DFT results

At the RPA@r2SCAN level, MgZnS₂ [#115] shows an energy per atom referenced to the R3m structure of 0.85 meV/atom.

According to TM, wurtzite MgTe [P63mc] has an energy per atom referenced to the R3m structure of -0.58 meV/atom.

According to rVV10, cubic GeTe has an energy per atom referenced to the R3m structure of 26.78 meV/atom.

At the r²SCAN level, ZnHOF [#160] (space group Cm before optimization) shows an energy per atom referenced to the R3m structure of 0.00 meV/atom.